DFT-LDA predicts that the (100) surface plane of Ag3AsSe4 (Pmn2_1, orthorhombic) (film 8.0 angstroms in thickness) has an E_vac − E_CBM of 4.1 eV.
HSE06 hybrid DFT predicts that the (11-20) surface plane of HgZnSeTe (P3m1, trigonal) (film 6.4 angstroms in thickness) has an E_vac − E_CBM of 3.8 eV.
HSE06 hybrid DFT gives the (110) surface plane of beta-barium hexafluorozirconate (film 6.3 angstroms in thickness) an E_vac − E_CBM of 1.1 eV.
DFT-LDA gives the (001) surface plane of In2S2Se (C2/c, monoclinic) (film 8.9 angstroms in thickness) an E_vac − E_CBM of 5.0 eV.
DFT (PBEsol) predicts that the (100) surface plane of gadolinium oxychloride (P4/nmm, tetragonal) (film 9.7 angstroms in thickness) has an E_vac − E_CBM of 2.9 eV.
r2SCAN+D3(BJ) gives a sheet of Sn2GeS2Se4 (C2/m, monoclinic) (2 monolayers) an E_vac − E_CBM of 5.5 eV.
HSE06+D3 gives a sheet of CuC3NH4I (P-1, triclinic) (2 monolayers) an E_vac − E_CBM of 3.1 eV.
HSE06 hybrid DFT predicts that a (10-10) film of RbVBr3 (ca. 13 Å thick) has an E_vac − E_CBM of 1.4 eV.
HSE06 hybrid DFT gives the (11-20) surface plane of Pb2CdSe2Te (P-3m1, trigonal) (film 8.6 angstroms in thickness) an E_vac − E_CBM of 3.5 eV.
r2SCAN meta-GGA predicts that the (010) surface plane of In3Al2P4As (Imm2, orthorhombic) (film 4.1 angstroms in thickness) has an E_vac − E_CBM of 3.6 eV.
HSE06+D3(BJ) gives a sheet of W2Se3Te (Pm) (1 layer) (remark: doubtful) an E_vac − E_CBM of 5.0 eV.
HSE06 hybrid DFT gives the (010) surface plane of In5N2AsSb2 (Cm, monoclinic) (film 8.0 angstroms in thickness) an E_vac − E_CBM of 4.2 eV.
rev-vdW-DF2 predicts that a sheet of ordered W0.5Mo0.5S2 (Pc, monoclinic) (2 monolayers) (remark: doubtful) has an E_vac − E_CBM of 4.2 eV.
r2SCAN meta-GGA predicts that the (11-20) surface plane of lithium borocarbide (P6_3/mmc, hexagonal) (film 8.2 angstroms in thickness) has an E_vac − E_CBM of 3.2 eV.
DFT-LDA predicts that the (10-10) surface plane of indium(I) sulfide (P31m, trigonal) (film 11.4 angstroms in thickness) has an E_vac − E_CBM of 4.3 eV.
r2SCAN meta-GGA gives a substitutional S impurity at the Se site (site 2 of 3) in a sheet of Hf2PtSe3Te3 (substituted fraction x = 1/9) an E_vac − E_CBM of 4.5 eV.
vdW-DF2 predicts that the (11-20) surface of YSeF (P63/mmc) (5.9 Å film) has an E_vac − E_CBM of 4.0 eV.
r2SCAN meta-GGA gives the (110) surface plane of ordered Zr0.5Ti0.5O2 (I4_1md, tetragonal) (film 7.1 angstroms in thickness) an E_vac − E_CBM of 4.7 eV.
HSE06 hybrid DFT gives the (11-20) surface plane of Mg2Cd3SeTe4 (R3m, rhombohedral) (film 6.8 angstroms in thickness) an E_vac − E_CBM of 3.5 eV.
DFT (PBEsol) gives the (11-20) surface plane of ScCuSe2 (P3m1, trigonal) (film 3.9 angstroms in thickness) an E_vac − E_CBM of 3.9 eV.
r2SCAN meta-GGA predicts that the (100) surface of SiSn (C2) (8.5 Å film, hydrogen-capped) has an E_vac − E_CBM of 3.2 eV.
DFT (PBEsol) predicts that the (010) surface plane of Cu2SiS2Se (Imm2, orthorhombic) (film 11.0 angstroms in thickness) has an E_vac − E_CBM of 4.2 eV.
r2SCAN+SOC predicts that the (110) surface of BeGeN2 (I-42d) (7.4 Å film) has an E_vac − E_CBM of 3.9 eV.
r2SCAN+D4 predicts that the (100) surface plane of ordered CdSe0.5Te0.5 (P4/nmm, tetragonal) (film 4.2 angstroms in thickness) has an E_vac − E_CBM of 4.0 eV.
r2SCAN meta-GGA predicts that a sheet of titanium dichloride (Fmm2, orthorhombic) (4 monolayers) has an E_vac − E_CBM of 3.3 eV.
r2SCAN meta-GGA predicts that the (11-20) surface plane of NaLiBe2As2 (P-3m1, trigonal) (film 5.7 angstroms in thickness) has an E_vac − E_CBM of 3.2 eV.
HSE06 hybrid DFT gives the (100) surface of Mg2CdZn2S5 (I-4m2) (5.9 Å film) an E_vac − E_CBM of 3.2 eV.
r2SCAN+rVV10 gives a sheet of TaMoReS6 an E_vac − E_CBM of 4.6 eV.
DFT (PBEsol) predicts that the (001) surface plane of scheelite-type calcium molybdate (I4_1/a, tetragonal) (film 8.5 angstroms in thickness) has an E_vac − E_CBM of 4.1 eV.
r2SCAN meta-GGA gives the (11-20) surface plane of Pb2CdSnTe4 (R3m, rhombohedral) (film 4.5 angstroms in thickness) an E_vac − E_CBM of 3.7 eV.
PBEsol+D3(BJ) gives the (010) surface plane of imiterite (Ag2HgS2) (film 15.7 angstroms in thickness) an E_vac − E_CBM of 4.6 eV.
DFT (PBEsol) gives the (001) surface of BiInSe3 (Pnma) (13.5 Å film) an E_vac − E_CBM of 4.4 eV.